First-principles data

Formula; Symmetry; Case; Theory; Surface energy σ [J/m²]
α-dysprosium(III) sulfide; -; (101) surface plane; r²SCAN; 0.64
OTi3; #163; (11-24) surface plane; r²SCAN; 2.20
LaNO3SiSr; #62; (101) surface plane; r²SCAN; 1.06
Al8Mo2W; #12; (113) surface plane; r²SCAN; 1.79
Rh2SnTi; #139; (112) surface plane; GGA-PBEsol; 1.56
Ga2Zr; #194; (10-10) surface plane; r²SCAN; 1.51
Mo4N6Pt15Ti13; #221; (111) surface plane; r²SCAN; 2.13
Ba2HfO6Ta; #123; (001) surface plane; r²SCAN; 1.17
ZrMnFe; Imma; (011) surface; r²SCAN; 2.06
CaPdZnSi2; I-4m2; (112) surface; r²SCAN; 1.14
Al4As6Ga3Sb; #5; (30-2) surface plane; r²SCAN; 0.75
FI13Nb6; #20; (021) surface plane; r2SCAN+rVV10; 0.19